| Crystal | Symmetry | Case | Method | Surface energy [J/m2] | experiment |
|---|---|---|---|---|---|
| monoclinic MgBe2Pb2S5 (100) | C2/m | 6.4 Å film | PET-OMAD-S (machine-learned potential) | 0.12 | - |
| NaCl (110) | - | 8.1 Å film | PET-MAD-S 1.6 (machine-learned potential) | 0.39 | NaCl (Fm-3m): surface energy = 0.3 J/m² (single crystal) |
| C54-TiSi2 (001) | - | 10.6 Å film | GGA-PBEsol | 2.14 | - |
| CuPt-ordered Ga2PAs (11-20) | R3m | 4.0 Å film | GGA-PBE | 0.48 | - |